{"compound": "AlMn", "space_group": "No. 221", "system": "chromium substituting for aluminum, 1 in 16", "method": "DFT-r2SCAN", "remark": "doubtful", "a-axis lattice constant [Å]": 3.032, "average of the 8 shortest interatomic distances from the doping site [Å]": 2.648, "relative change in volume per atom [%]": 0.036}
{"compound": "Cu2NiCo3", "space_group": "No. 187", "method": "DFT-r2SCAN", "E_f [eV per atom]": 0.06}
{"compound": "GaNi9Sr2", "space_group": "No. 65", "method": "DFT-PBEsol", "D(E) averaged from about 0.4 eV below to about 0.4 eV above EF [states/eV per atom]": 1.330, "spin polarisation near the Fermi level [%]": -21.59, "largest atomic spin magnetic moment [μ_B]": 0.349}
{"compound": "RaCoO6At", "space_group": "P312", "system": "neutral Cu interstitial, 27-atom cell", "method": "DFT-PBEsol", "total spin moment per cell [μ_B]": 0.926, "largest atomic spin magnetic moment [μ_B]": 0.108}